{"compound": "F-covered AlN(0001) (3 F per 4 topmost Al)", "system": "surface Al atom (bonded to 3 N; 2.1 Å below the adsorbate-free surface's top heavy atom) beside reacted InMe3 (split into C2H6In (on Al and F) and CH3 (on Al)), θ = 1.00 nm⁻²", "method": "r2SCAN ΔSCF on r2SCAN+rVV10 geometries", "remark": "its lab check passed, but had no case like this; the slab has an unscreened polarization field; other products may be lower", "ΔBE_final(Al 2p3/2) vs. substrate peak [eV]": 0.18}